DFT results

r2SCAN+rVV10 gives Al6PAs5 [P-4m2] (remark: doubtful: it includes the strain energy of another functional's geometry) a formation energy from the elements of -0.62 eV per atom.
MACE-MPA-0+D3(BJ) (machine-learned potential) predicts that Mg2CdZn3S6 [P3m1] has a formation energy from the elements of -1.03 eV per atom.
HSE06 gives MgZrAuAg [F-43m] (remark: doubtful: it includes the strain energy of another functional's geometry) a formation energy from the elements of -0.39 eV per atom.
rSCAN gives Sr6Pb2SO [Fm-3m] a formation energy from the elements of -1.45 eV per atom.